According to transition-state theory on optB88-vdW//r²SCAN+rVV10 (no better than guessing on published processes), the initial uptake of HfCl4 after the inhibitor pivalic acid (100 Pa; a layer with a one-molecule gap in each cell wherever it stays) on bare Cu(111) surface versus an amorphous Si3N4 surface with 4.3 NH2 per nm² and 4.3 NH per nm² (precursor pressure of 10 Pa) (remark: r2SCAN+rVV10 missed its lab check on sticking probabilities; first steps on ideal surfaces, not a film's selectivity; one patch of a glass that a learned potential made; the slab has a lower form; this approach missed its lab check on selectivity; uptake on Cu(111) is rough; uptake on Si3N4 is rough) has a log10 of the uptake rate on Cu(111) over that on Si3N4 (250 °C) of 10.5.